Simulation summary

| Compound | System | Theory | Remark | Result |
|---|---|---|---|---|
| low-density amorphous InGaZnO4 (5.24 g/cm³) | Zn atom (bonded to 4 O; 3.20 Å from the defect) at interstitial H (charge +1; as a hydroxyl; nearest metals Ga at 2.4 Å, In at 2.6 Å, Zn at 3.2 Å, Zn at 3.4 Å and Ga at 3.8 Å) | DFT (r2SCAN) | such values missed their lab check; a learned potential made the glass; the structure isn't a minimum in HSE06 | quadrupole coupling C_Q of ⁶⁷Zn 32.0 MHz; field-gradient asymmetry η 0.34 |
| amorphous indium gallium zinc oxide with an atomic ratio of In:Ga:Zn = 1:3:6 | Zn atom (bonded to 4 O; to 3 O without the defect; 3.00 Å from the defect) at an O vacancy (charge +2; the missing O was bonded to 1 Ga and 2 Zn; nearest metals Ga at 1.8 Å, Zn at 2.6 Å, Zn at 3.0 Å, Zn at 3.3 Å and Zn at 3.5 Å) | LAK on r2SCAN geometries | such values missed their lab check; a learned potential made the glass; includes a lasting rearrangement of the glass | quadrupole coupling C_Q of ⁶⁷Zn 21.3 MHz |
| amorphous In-Ga-Zn oxide (In:Ga:Zn = 2:3:1) | Zn atom (bonded to 4 O; 3.73 Å from the defect) at an O vacancy holding one H (charge -1; as H on metal; the missing O was bonded to 1 In and 2 Ga; nearest metals Ga at 1.8 Å, Ga at 1.8 Å, In at 2.1 Å, Ga at 3.6 Å and Ga at 3.6 Å) | HSE06 on r2SCAN geometries | such values missed their lab check; a learned potential made the glass; it may ionize in a larger cell; metals trap two of the electrons, and in HSE06 such forms are almost never as stable as charge +1 | quadrupole coupling C_Q of ⁶⁷Zn 21.2 MHz |
| amorphous indium gallium zinc oxide with an atomic ratio of In:Ga:Zn = 2:1:1 | Zn atom (bonded to 5 O at 1.89 to 2.49 Å), quenched structure 3, no defects | HSE06 on r2SCAN geometries | such values missed their lab check; a learned potential made the glass | quadrupole coupling C_Q of ⁶⁷Zn -24.5 MHz |
| amorphous oxide of Ga and Zn in the atomic ratio 1:1 | Zn atom (bonded to 5 O at 1.90 to 2.37 Å), quenched structure 1, no defects | LAK on r2SCAN geometries | such values missed their lab check; a learned potential made the glass | quadrupole coupling C_Q of ⁶⁷Zn -26.2 MHz |
| amorphous In-Ga-Zn oxide (In:Ga:Zn = 5:1:3) | Zn atom (bonded to 4 O; 3.42 Å from the defect) at an O vacancy holding one H (charge +1; as H on metal; the missing O was bonded to 2 In, 1 Ga and 1 Zn; nearest metals Ga at 2.0 Å, In at 2.3 Å, In at 2.5 Å, Zn at 2.5 Å and In at 3.4 Å) | HSE06 on r2SCAN geometries | such values missed their lab check; a learned potential made the glass | quadrupole coupling C_Q of ⁶⁷Zn -16.9 MHz |
| amorphous indium gallium zinc oxide with an atomic ratio of In:Ga:Zn = 1:2:1 | Zn atom (neighbours O at 1.94, 2.01 and 2.04 Å; H at 1.67 Å; nearest metal Ga at 2.85 Å; 1.67 Å from the defect) at interstitial H (charge -1; as H on metal; nearest metals Zn at 1.7 Å, Ga at 1.9 Å, Ga at 2.5 Å, Ga at 2.8 Å and Zn at 3.1 Å) | DFT (r2SCAN) | such values missed their lab check; a learned potential made the glass; usually not the lowest form at this charge; includes a lasting rearrangement of the glass | quadrupole coupling C_Q of ⁶⁷Zn 21.9 MHz; field-gradient asymmetry η 0.51 |
| amorphous In-Ga-Zn oxide (In:Ga:Zn = 5:1:6) | Zn atom (bonded to 4 O; 2.48 Å from the defect) at interstitial H (charge -1; as a hydroxyl; nearest metals Zn at 2.4 Å, Zn at 2.5 Å, Zn at 2.5 Å, Ga at 2.7 Å and In at 2.8 Å) | HSE06 on r2SCAN geometries | such values missed their lab check; a learned potential made the glass; it may ionize in a larger cell; metals trap two of the electrons, and in HSE06 such forms are almost never as stable as charge +1; includes a lasting rearrangement of the glass | quadrupole coupling C_Q of ⁶⁷Zn 24.7 MHz |